First-principles data

Within HSE06 hybrid DFT, LiBi (P4/mmm) (remark: not checked against measurements) is found to have a ρ₀λ product along a (constant mean free path approximation) of 8.54 ×10⁻¹⁶ Ω m², a (ρ₀λ)_c, constant mean free path of 16.9 ×10⁻¹⁶ Ω m² and an orientation-averaged ρ₀λ figure of merit in the constant-mean-free-path approximation of 10.2 ×10⁻¹⁶ Ω m².